crystal  case  method  remark  oxygen-17 quadrupolar coupling C_Q [MHz]  asymmetry η_Q of the quadrupole coupling tensor
amorphous InGaZnO4 of low density (5.53 g/cm³)  O atom (bonded to 1 In, 2 Ga and 1 Zn; 3.91 Å from the defect) at an O vacancy (charge 0; the missing O was bonded to 2 In and 1 Zn; nearest metals In at 1.6 Å, In at 1.9 Å, Zn at 3.4 Å, Zn at 3.4 Å and Zn at 3.5 Å)  DFT (r2SCAN)  such values missed their lab check; a learned potential made the glass  3.63  0.28